DFT results

In2AsSb (P3m1), (11-20) face, film thickness 9.1 Å / LDA (remark: doubtful: it includes the strain energy of another functional's geometry) / γ_surf: 0.46 J m-2
GaInNSb (P3m1), (11-20) face, film thickness 3.9 Å / MACE-MPA-0 (machine-learned potential) / γ_surf: 0.25 J m-2